First-principles data

Calculations on TaZr₂C₂N (space group P3m1) (on the lattice of HfZr2C2N) with TPSS yield a N(E) within ~0.2 eV of EF of 0.307 states/eV per atom.
With PBE, we obtain for Ta₄MoWCo₂ (space group P4/mmm) (+0.75% biaxial strain in the (110) plane) a N(E) within ~0.2 eV of EF of 0.614 states/eV per atom, a spin polarization near the Fermi level of 51.06 %, a maximum site-projected spin moment of 1.098 Bohr magnetons, an energy difference ΔE with respect to the unstrained lattice of 1.907 meV/atom and a half-trace of the in-plane stress tensor (compression negative) of 2.708 GPa.
With LDA, we obtain for MoVN₂ (space group P4/mmm) (on the lattice of ZrVN2) a N(E) within ~0.2 eV of EF of 0.966 states/eV per atom and a mean Fermi velocity ⟨vF⟩ of 3.329 10⁵ m/s.
With PBE, we obtain for TaZrCN (space group P3m1) a N(E) within ~0.2 eV of EF of 0.734 states/eV per atom and a mean Fermi velocity ⟨vF⟩ of 2.917 10⁵ m/s.